Calculated properties

monoclinic HfO2 [P21/c], W on Hf's site next to a vacancy of O, on the O site with 3 Hf neighbours at a mean 2.08 Å, net spin 3 μB at charge -1 and 2 μB at charge -2 by HSE06 + one-dimensional multiphonon theory (remark: the spin is unsure; the carrier changes its orbital on the way; from an extrapolated curve; other routes probably dominate; such values missed their lab check badly, and real capture can be far faster) -> direct multiphonon capture cross-section at 300 K (electron capture at charge -1) 1.7e-18 cm², direct multiphonon capture cross-section at 150 K (electron capture at charge -1) 4.8e-19 cm², direct multiphonon capture cross-section at 450 K (electron capture at charge -1) 2.7e-18 cm², direct multiphonon capture coefficient at 300 K (electron capture at charge -1) 1.6e-11 cm³/s, activation energy of the capture cross-section near 300 K (electron capture at charge -1) 0.04 eV
c-elemental silicon, substitutional Au atom complexed with a substitutional Ga atom, net spin 1 μB at charge +1 and 2 μB at charge 0 by r²SCAN + one-dimensional multiphonon theory with HSE06 coupling (remark: the spin is unsure; from an extrapolated curve; such values missed their lab check badly, and real capture can be far faster) -> direct multiphonon capture cross-section at 300 K (hole capture at charge 0) 6.5e-15 cm²
wurtzite aluminium nitride, P substitutional on Al, net spin 1 μB at charge +1 and 0 μB at charge 0, in a metastable form at charge 0 by HSE06 + one-dimensional multiphonon theory (remark: one charge is never the lowest (negative U); the carrier changes its orbital on the way; one vibration describes it poorly; from an extrapolated curve; depends on where the coupling is taken; such values missed their lab check badly, and real capture can be far faster) -> direct multiphonon capture cross-section at 300 K (hole capture at charge 0) 1.1e-21 cm², direct multiphonon capture cross-section at 150 K (hole capture at charge 0) 5e-22 cm², direct multiphonon capture cross-section at 450 K (hole capture at charge 0) 3.4e-21 cm², direct multiphonon capture coefficient at 300 K (hole capture at charge 0) 1e-14 cm³/s, activation energy of the capture cross-section near 300 K (hole capture at charge 0) 0.06 eV
wurtzite gallium mononitride [P63mc, no. 186], H interstitial defect complexed with a N self-interstitial, net spin 0 μB at charge +2 and 1 μB at charge +1 by DD-r²SCAN + one-dimensional multiphonon theory with HSE06 coupling (remark: a lower electronic state was found; the pair isn't bound at some charges; such values missed their lab check badly, and real capture can be far faster) -> direct multiphonon capture cross-section at 300 K (hole capture at charge +1) 3e-20 cm²